Computed values

According to DFT (r2SCAN), Au$_2$CaH$_2$Rb$_2$ (space group No. 139) has an E$_f$ of -0.36 eV/atom.

At the r²SCAN+rVV10 level, CsYTe2 (space group R-3m) shows an E$_f$ of -1.67 eV/atom.

At the DFT (r2SCAN) level, Cs$_2$Na$_4$O$_6$W (space group No. 164) shows an E$_f$ of -1.90 eV/atom.

At the r²SCAN+rVV10 level, BaO$_6$SnSrTi (space group No. 216) shows an E$_f$ of -3.02 eV/atom.

At the DFT (PBE) level, Y3Os8B6 (space group Fmmm) shows an E$_f$ of -0.37 eV/atom.

According to r²SCAN+rVV10, Li2VSbO6 (space group R3) has an E$_f$ of -2.16 eV/atom.

According to hybrid DFT (HSE06), CaBePH (space group P3m1) has an E$_f$ of -0.85 eV/atom.

At the DFT (r2SCAN) level, O$_6$Pb$_2$PoTe (space group No. 4) shows an E$_f$ of -1.16 eV/atom.

According to DFT (r2SCAN), BiSr (space group No. 225) has an E$_f$ of -0.73 eV/atom.

According to DFT (r2SCAN), HNiPYb (space group No. 129) has an E$_f$ of -0.97 eV/atom.

At the r²SCAN+rVV10 level, P$_2$Se$_6$Sn (space group No. 146) shows an E$_f$ of -0.23 eV/atom.

At the DFT (r2SCAN) level, LuFe2B6 (space group Immm) shows an E$_f$ of -0.43 eV/atom.

According to DFT (r2SCAN), InNbO$_3$ (space group No. 227) has an E$_f$ of -2.28 eV/atom.

At the DFT (r2SCAN) level, Rb$_2$Se$_4$TiZn (space group No. 5) shows an E$_f$ of -1.33 eV/atom.

At the r²SCAN+rVV10 level, AgLuSe$_2$ (space group No. 156) shows an E$_f$ of -1.33 eV/atom.

At the r²SCAN+rVV10 level, PdS$_6$Ta$_2$ (space group No. 12) shows an E$_f$ of -0.98 eV/atom.

According to DFT (r2SCAN), CdRb$_2$Se$_4$Ti (space group No. 70) has an E$_f$ of -1.30 eV/atom.

At the DFT (r2SCAN) level, GeN$_2$Se$_2$Th$_2$ (space group No. 166) shows an E$_f$ of -1.59 eV/atom.

According to DFT (r2SCAN), AsKMg (space group No. 216) has an E$_f$ of -0.35 eV/atom.

According to r²SCAN+rVV10, BaI$_2$ (space group No. 164) has an E$_f$ of -1.99 eV/atom. In the lab, BaI2 (Pnma) shows a formation enthalpy of -602 kJ/mol (298 K).

According to r²SCAN+rVV10, Cl$_3$OTa (space group No. 71) has an E$_f$ of -2.07 eV/atom. Measurements on Cl3OTa (phase not stated) find a formation enthalpy of -213.3 kcal/mol (298 K).

According to DFT (r2SCAN), NbSbSi (space group No. 129) has an E$_f$ of -0.46 eV/atom.

According to DFT (r2SCAN), CsO$_6$TaW (space group No. 76) has an E$_f$ of -2.73 eV/atom.

At the DFT (r2SCAN) level, CuGaAl (space group P4mm) shows an E$_f$ of -0.10 eV/atom.